Simulation summary

| formula | space group | case | theory | remark | conduction-band effective mass [m_0] |
|---|---|---|---|---|---|
| C3N2H4I | C2/m, monoclinic | - | HSE06+D3 | - | 1.73 |
| Mg2Hg2Zn3CdS8 | Pm, monoclinic | - | r2SCAN | - | 0.17 |
| Ga2SeS | R3m, rhombohedral | sheet, 4 ML | r2SCAN+D3(BJ) | - | 0.42 |
| Cs2KI3 | P-3m1, trigonal | - | r2SCAN | - | 0.35 |
| HfPtS3Se | Pm, monoclinic | - | r2SCAN+D3(BJ) | - | 0.46 |
| Cd3Hg2S5 | Imm2, orthorhombic | - | HLE17 | - | 0.16 |
| Cs3Ag2Cl3IBr | I-4m2, tetragonal | - | r2SCAN | - | 0.39 |
| Al3N2As | Cmc2_1, orthorhombic | - | PBEsol | - | 0.33 |
| K2Na2HgAs2 | R-3m, rhombohedral | - | TM | - | 0.23 |
| In3Ga5Al2P6As4 | C2, monoclinic | - | SG4 | - | 0.09 |
| P2S3 (diphosphorus trisulfide) | Pmn2_1, orthorhombic | - | r2SCAN+D3(BJ) | - | 1.32 |
| Mg2Zn3S2Te3 | R3m, rhombohedral | - | LDA | - | 0.16 |
| Cs2NiCl5 | I4mm, tetragonal | - | PBEsol | - | 1.88 |
| Cu2HfSe3 | P2_1/m, monoclinic | sheet, 1 layer thick | vdW-DF-C09 | - | 0.28 |
| Pb5S2Se3 | Immm, orthorhombic | - | r2SCAN | doubtful | 0.16 |
| Cu4C4N4TeSeS2 | Cm, monoclinic | - | HSE06 | - | 0.52 |